Simulation summary

At the HSE06-D3//r²SCAN+rVV10 level, PH3 adsorbed on GaAs(100)-(2×2), ending in As dimers with one H each (coverage 0.78 per nm², intact) (remark: not checked against measurements) shows an adsorption energy, negative when adsorption is favourable of -0.43 eV.
According to rev-vdW-DF2, WF6 on the Si-terminated tetragonal WSi2(112) surface at an initial W coverage of 18.5 atoms/nm² (1.24 nm² surface supercell) (remark: this method missed its lab check on clean surfaces; an adsorbed state may be short-lived; it may split as it lands; the layer is metastable) has a surface binding energy of the adsorbate, Eb (negative if bound) of -4.60 eV.
According to rev-vdW-DF2, MoI4 adsorbed on H-precovered Mo(110) with 10.7 H atoms per nm² (1.12 nm² surface supercell) (remark: this method missed its lab check on clean surfaces; it may split as it lands) has a surface binding energy of the adsorbate, Eb (negative if bound) of -5.71 eV.
According to RPBE//rev-vdW-DF2, HF adsorbed on Al-terminated γ-TiAl(110) precovered with 21.2 F per nm² (1.37 nm² cell) (remark: the same calculation in rev-vdW-DF2 missed its lab check on clean surfaces; the surface itself rearranges; an adsorbed state may be short-lived; the layer has a lower arrangement that the search missed; may include a further rebuilding of the surface; the layer is metastable) has a surface binding energy of the adsorbate, Eb (negative if bound) of -0.20 eV.
According to optB88-vdW//rev-vdW-DF2, SiH3Cl on the Si-terminated CoSi2(111) surface bearing 1.3 N,N′-diisopropylacetamidinate ligands per nm² (1.49 nm² cell, iPr-amd: N,N'-diisopropylacetamidinate) (remark: the same calculation in rev-vdW-DF2 missed its lab check on clean surfaces) has a surface binding energy of the adsorbate, Eb (negative if bound) of -0.49 eV.
According to optB88-vdW//rev-vdW-DF2, HCl on nickel-terminated δ-Ni2Si(100) (axes b < a < c) with a pre-existing hydrogen coverage of 11.5 atoms per nm² (1.05 nm² surface supercell) (remark: the same calculation in rev-vdW-DF2 missed its lab check on clean surfaces; an adsorbed state may be short-lived) has a surface binding energy of the adsorbate, Eb (negative if bound) of -0.28 eV and an adsorption energy relative to that on the clean surface (positive = destabilized) of 0.21 eV.
At the r²SCAN+rVV10 level, the BCl3/GaSb(110) adsorption system with a bare substrate (not dissociated, surface concentration 0.63E14 cm-2) (remark: this method missed its lab check) shows an adsorption energy, negative when adsorption is favourable of -0.76 eV.
At the r²SCAN+rVV10//rev-vdW-DF2 level, AlH(CH3)2 adsorbed on Al-terminated θ-CuAl2(001) precovered with 3.8 (Cp) per nm² (1.83 nm² cell) (remark: the same calculation in rev-vdW-DF2 missed its lab check on clean surfaces; the surface itself rearranges; an adsorbed state may be short-lived; the search may have missed a lower arrangement of the layer) shows a surface binding energy of the adsorbate, Eb (negative if bound) of -0.92 eV.
At the r²SCAN+rVV10//rev-vdW-DF2 level, AlH3 adsorbed on the ZrAl3(110) surface, D0₂₃ structure, Al-terminated (remark: the same calculation in rev-vdW-DF2 missed its lab check) shows a surface binding energy of the adsorbate, Eb (negative if bound) of -2.46 eV and an energy of formation from Al(s) and H2(g) of -0.91 eV.
According to vdW-DF2, SiH2(NEt2)2 adsorbed on bare TiN(111), ending in Ti (not dissociated, surface concentration 0.68E14 cm-2) (remark: the same calculation in r2SCAN+rVV10 missed its lab check; at best metastable, as a reacted form is lower in r2SCAN+rVV10) has an adsorption energy, negative when adsorption is favourable of -2.19 eV.
According to RPBE//rev-vdW-DF2, the Ir(acac)3 adsorbate on the (111) face of Ir bearing an adlayer of 15.5 zinc atoms per square nanometer (1.61 nm² cell, acac: acetylacetonate) (remark: the same calculation in rev-vdW-DF2 missed its lab check on clean surfaces) has a surface binding energy of the adsorbate, Eb (negative if bound) of 0.24 eV.
According to RPBE//rev-vdW-DF2, Si2H6 on the Si-terminated (111) facet of TiSi2 (C54 structure) after preadsorption of 1.7 C6H6 per nm² (1.82 nm² surface supercell) (remark: the same calculation in rev-vdW-DF2 missed its lab check on clean surfaces; an adsorbed state may be short-lived; it may split as it lands) has a surface binding energy of the adsorbate, Eb (negative if bound) of 0.15 eV.
At the rev-vdW-DF2 level, RuCp2 adsorbed on Al-terminated RuAl(100) precovered with 6.2 CH3 per nm² (1.61 nm² surface supercell) (remark: this method missed its lab check on clean surfaces) shows a surface binding energy of the adsorbate, Eb (negative if bound) of -0.67 eV and an adsorption energy relative to that on the clean surface (positive = destabilized) of -0.13 eV.
According to r²SCAN+rVV10//rev-vdW-DF2, Zn(C2H5)2 adsorbed on Rh(111) precovered with 5.0 C2H5 per nm² (1.01 nm² cell) (remark: the same calculation in rev-vdW-DF2 missed its lab check on clean surfaces; an adsorbed state may be short-lived; only a state on top of the layer, and a chemisorbed one may have been missed; the slab's lower magnetic state isn't used) has a surface binding energy of the adsorbate, Eb (negative if bound) of -0.64 eV.
According to HSE06-D3//r²SCAN+rVV10, HfCp(NMe2)3 adsorbed on Si0.5Ge0.5(100), with OH on each dimer's Si and H on its Ge, on alternate sides of the row (not dissociated, surface concentration 0.82E14 cm-2) (remark: not checked against measurements; one random arrangement of the alloy) has an adsorption energy, negative when adsorption is favourable of -1.11 eV.
According to RPBE//rev-vdW-DF2, the Al(C2H5)3/RhAl(110) adsorption system (Al/Rh-terminated, 15.8 Al/nm² preadsorbed) (1.01 nm² surface supercell) (remark: the same calculation in rev-vdW-DF2 missed its lab check on clean surfaces; the surface itself rearranges) has a surface binding energy of the adsorbate, Eb (negative if bound) of -0.15 eV and an adsorption energy relative to that on the clean surface (positive = destabilized) of 0.01 eV.
According to RPBE//rev-vdW-DF2, Sc(Me-amd)Cp2 adsorbed on Al/Sc-terminated Al3Sc(111) precovered with 10.3 Sc per nm² (2.03 nm² cell, Me-amd: N,N'-dimethylacetamidinate) (remark: the same calculation in rev-vdW-DF2 missed its lab check on clean surfaces; the program warned about an electronic state; an adsorbate's ring lies on the surface, and has nearly left its metal; an adsorbed state may be short-lived; it may split as it lands) has a surface binding energy of the adsorbate, Eb (negative if bound) of -1.29 eV.
According to optB88-vdW//rev-vdW-DF2, SiH3CH3 adsorbed on Si-terminated PtSi(011) (axes b < a < c) precovered with 15.8 Si per nm² (1.58 nm² surface supercell) (remark: the same calculation in rev-vdW-DF2 missed its lab check on clean surfaces; the search may have missed a lower arrangement of the layer) has a surface binding energy of the adsorbate, Eb (negative if bound) of -0.42 eV and an adsorption energy relative to that on the clean surface (positive = destabilized) of -0.04 eV.
At the HSE06-D3//r²SCAN+rVV10 level, MoF6 adsorbed on GaN(0001), with NH2 on three in four of the top Ga atoms and NH3 on the rest (coverage 0.95 per nm², intact) (remark: not checked against measurements; the program warned about an electronic state; the gap nearly closes, so it's sensitive to the cell and method; the slab has an unscreened polarization field) shows an adsorption energy, negative when adsorption is favourable of -0.28 eV.
At the HSE06-D3//r²SCAN+rVV10 level, MoCl5 adsorbed on amorphous HfO2 (F: 6.7 nm⁻²) (not dissociated, surface concentration 0.84E14 cm-2) (remark: not checked against measurements; partly dissociated, with a bond stretched by over 18%; one small patch, and a learned potential made the glass; the surface is metastable, as it has a lower form; a bond of the surface opens) shows an adsorption energy, negative when adsorption is favourable of -2.01 eV.
According to RPBE-D3//r²SCAN+rVV10, Pt(MeCp)Me3 adsorbed on bare In0.5Ga0.5As(110) (coverage 0.69 per nm², intact) (remark: the same calculation in r2SCAN+rVV10 missed its lab check; partly dissociated, with a bond stretched by over 18%; the alloy is an ordered stand-in) has an adsorption energy, negative when adsorption is favourable of -0.99 eV.
At the RPBE//rev-vdW-DF2 level, Mo(PF3)6* on N(CH3)2-precovered Si-terminated t-MoSi2(112) (1.2 N(CH3)2 per nm²) (1.65 nm² surface supercell) (remark: the same calculation in rev-vdW-DF2 missed its lab check on clean surfaces) shows a surface binding energy of the adsorbate, Eb (negative if bound) of 0.41 eV and an adsorption energy relative to that on the clean surface (positive = destabilized) of 0.07 eV.
According to RPBE-D3//r²SCAN+rVV10, trisilylamine adsorbed on hydroxylated hexagonal La2O3(0001), with 10.0 OH per nm² (coverage 0.83 per nm², intact) (remark: not checked against measurements; one of several forms of this termination; the surface is metastable, as it has a lower form; a bond of the surface opens) has an adsorption energy, negative when adsorption is favourable of -0.88 eV.
At the rev-vdW-DF2 level, adsorbed HI on Ru(0001) bearing 0.6 preadsorbed 4-isopropyltoluene (p-cymene) molecules per nm² (1.59 nm² cell, cymene: p-cymene) (remark: this method missed its lab check on clean surfaces; an adsorbed state may be short-lived) shows a surface binding energy of the adsorbate, Eb (negative if bound) of -0.83 eV.